{"formula": "BeLi2GeS4", "sg": "I-4", "xc": "r2SCAN", "formation energy per atom [eV per atom]": -1.09}
{"formula": "MgY4O4S3", "sg": "R-3m", "xc": "HSE06", "calculated minimum direct band gap [eV]": 4.36}
{"formula": "ZnEuIO6", "sg": "P312", "xc": "r2SCAN", "theoretical density [g/cm³]": 6.28, "decomposition energy (negative if stable) [meV per atom]": -33, "cohesive energy of the solid [eV per atom]": 3.92}
{"formula": "Tb2O2S", "sg": "P-3m1", "xc": "r2SCAN+rVV10", "remark": "4f moments left out", "magnetization M [μB/atom]": 0.00}